amorphous HfO₂ with a surface fluorine density of 6.7 nm⁻², O atom (bonded to C, and to Hf of the surface; accepting an H bond from O) of intact adsorbed acetylacetone (enol), 0.84 nm⁻² coverage / HSE06 ΔSCF on r²SCAN+rVV10 geometries (remark: not checked against measurements; one small patch, and a learned potential made the glass; the surface is metastable, as it has a lower form) / core-level shift (CLS) of O 1s with respect to O bound to C in the free acetylacetone molecule: 1.21 eV
aqueous cleavage of the Si-C bond of SiF3-C≡CH (a cluster model of a low-k film, as made or after a plasma) by water, associative pathway in pure water, 3 extra explicit H2O / r²SCAN-D4/SMD//B3LYP-D4 (remark: this method missed its lab check) / Gibbs free energy barrier at 25 °C (largest rise from the reactants or any preceding minimum): 62.7 kJ mol⁻¹ / log10 of the reaction rate per bond in 1/s from the Eyring equation for pure water at 25 °C: 1.8
vitreous SnO₂, one Ne atom / transition-state theory on r²SCAN+rVV10 (remark: not checked against measurements; a learned potential made the glass; uncertain by an order of magnitude or more; a real film may be far more permeable) / log10 of the permeability coefficient in mol/(m·s·Pa) at infinite dilution and 25 °C, median over 5 simulation cells: -60.3 / log10 of the permeability coefficient in mol/(m·s·Pa) at infinite dilution and 200 °C, median over 5 simulation cells: -43.1 / log10 of the permeability coefficient in mol/(m·s·Pa) at infinite dilution and 400 °C, median over 5 simulation cells: -34.4
Ge on Si's site near the interface of SiO2 on Si3N4, 0.9 Å into the amorphous SiO2 from interface 2, at a site bonded to 1 N + 3 O / HSE06 (remark: one site in one model) / integrated spin density in charge state -1: 1 Bohr magnetons / shortest interatomic distance from the Ge atom to a bonded neighbour, O, charge state -1: 1.810 Å / IAO charge on the germanium atom (q = -1): 1.14 e / largest atomic Hirshfeld spin population, on Ge, charge state -1: 0.52 Bohr magnetons
gaseous AlMe3(NCMe), name: (acetonitrile)trimethylaluminium / G0W0@ωB97X-D3(BJ)//ωB97X-D3(BJ) (remark: not checked against measurements) / binding energy of the occupied level numbered 2 from the HOMO, degenerate sets counted once: 11.3 eV / binding energy of the occupied level numbered 3 from the HOMO, degenerate sets counted once: 12.6 eV / binding energy of the occupied level numbered 4 from the HOMO, degenerate sets counted once: 12.9 eV / binding energy of the occupied level numbered 5 from the HOMO, degenerate sets counted once: 14.1 eV / binding energy of the occupied level numbered 6 from the HOMO, degenerate sets counted once: 16.6 eV / binding energy of the occupied level numbered 7 from the HOMO, degenerate sets counted once: 17.3 eV
gallium(III) arsenide (GaAs), Ir_Ga defect, charge state +1, 1 unpaired electron, free-carrier scattering neglected, defect concentration 1 × 10²⁰ cm⁻³ / r²SCAN + T-matrix and Boltzmann transport (remark: this method missed its lab check on dopants that give free carriers; the defect's scattering is probably a little low; leaves out scattering by the defect's spin or reorientation; rough, as its electronic state depends on the k-points) / suppression of the phonon thermal conductivity at 300 K: 62 % / increase in inverse thermal conductivity at 300 K: 38 m K/kW
bulk AlAs (F-43m) in which 3.12% of the aluminum sites are occupied by silicon (impurity density 6.8×10²⁰ cm⁻³), periodic charge-neutral doping, pristine r2SCAN lattice constants, SOC not included / HSE06 on r²SCAN geometries (remark: not checked against measurements) / Fermi level relative to the conduction band minimum in the rigid-band model of the undoped host with the same number of electrons: 0.337 eV / g(E_F) of the undoped host in the rigid-band model at equal electron concentration: 3.5e+21 per eV per cm³
surface reaction MoF₅_ads → MoF₄_ads + F_ads on Mo(110) with 10.7 × 10¹⁴ cm⁻² of preadsorbed CO, cell cross-section 1.12 nm^2 / harmonic transition-state theory on rev-vdW-DF2 (remark: this method missed its lab check on clean surfaces' barriers; any barrier to entering the layer is left out; may be too fast, as any rise to the separated fragments isn't counted) / log10 of the reactive sticking coefficient at 300 °C, neglecting site blocking by the layer: 0.0